Calculated properties

crystal, space group, system, theory, lowest optical phonon at the zone centre (negative if imaginary) [cm⁻¹]
AlB2-type ScZn2, -, -, r²SCAN, 119.4
C2F6S, "P2_1/m, #11", at 3 GPa, HSE06+D3(BJ), 33.70